Calculated properties

| Formula | Symmetry | Case | Method | Work function [eV] |
|---|---|---|---|---|
| Y-Cu-Zn compound YCu2Zn | Pnma, no. 62 | (100) slab, film 10.2 angstroms in thickness | hybrid DFT (HSE06) | 4.05 |
| Sc-Ru-Ga compound Sc6RuGa2 | P-62m, no. 189 | (10-10) slab, film 13.2 angstroms in thickness | HSE12 | 3.22 |
| Sc5PdGa4 | P4/mmm | (110) surface, 9.4 Å film | DFT (r2SCAN) | 3.82 |
| Ba | - | (0001) surface slab, slab thickness of about 14 Å | DFT-PBEsol | 2.40 |